ordered In0.8Al0.2As in Cm, monoclinic, -1.5% biaxial strain in the (100) plane
functional: r2SCAN
elastic strain energy: 4.633 meV/atom
average of the two in-plane principal stresses (tension taken as positive): -1.821 GPa

NiSeO4 in Cmcm, orthorhombic
functional: PBEsol
remark: not the ground state
bulk modulus B0: 84 GPa

InS in Pnnm, orthorhombic, +3.38% shear strain between [010] and [100]
functional: HSE06
threshold energy for strong absorption (10 per micrometer): 2.609 eV
optical reflectance for 589 nm light: 26.33 %
refractive index at a wavelength of 589 nm: 3.108
absorption index k at 589 nm: 0.000
refractive index at a wavelength of 193 nm: 1.860
absorption index k at 193 nm: 2.030

SrTiH4 in R-3m, rhombohedral, at 6 GPa
functional: r2SCAN
cell volume per atom: 9.9 Å^3/atom

NaInHfF6 in P312, trigonal, +3% biaxial strain in the (10-10) plane
functional: r2SCAN
cell volume per atom: 18.6 Å^3/atom

LaNiBi in P63/mmc, hexagonal
functional: PBEsol
formation energy from the elements: -0.64 eV/atom

Ni12MgSi3 in P4/mmm, tetragonal
functional: PBEsol
lowest optical-branch frequency at the BZ center (negative for an imaginary mode): 88.50 cm^-1

Ti6AuIn in Pm-3, cubic, at 1.5 GPa
functional: PBEsol
remark: doubtful: the average over energy may be far from the value at the Fermi level itself, and can even change the other way
density of states within about 0.2 eV of the Fermi energy: 0.985 states/eV per atom